Simulation summary

SnGe2 (I-4m2), (100) facet, 6.3 Å slab, dangling bonds saturated with H
functional: HSE12+SOC
computed band gap: 1.61 eV

Na2PtS2 (Cmc21)
functional: HSE06
computed band gap: 2.25 eV

TlF3 (Pnma)
functional: HSEsol
computed band gap: 3.10 eV

Ag2CdGeTe4 (Fmm2)
functional: HSE06
computed band gap: 0.52 eV

Mg4Ag5Zn (P4/mmm)
functional: HSE12
computed band gap: 0.00 eV

Pd3Cd (Pm-3m)
functional: HSE06
computed band gap: 0.00 eV

RbKCaH4 (I4mm), (100) facet, 4.4 Å thick
functional: HSE12s
computed band gap: 4.11 eV

BaMgGa4 (P6/mmm)
functional: HSE12s
computed band gap: 0.00 eV

Sc2TiZn3 (P4/mmm), (110) surface, 6.9 Å film
functional: HSE06
computed band gap: 0.00 eV

SrZn (Pnma), (001) facet, 9.3 Å thick
functional: HSE06
computed band gap: 0.00 eV

HfNiGa (P-62m), (10-10) facet, 17.6 Å thick
functional: SG4
computed band gap: 0.00 eV

Pt4Cu (I4/m), (100) facet, 9.1 Å thick
functional: MS-B86bl
computed band gap: 0.00 eV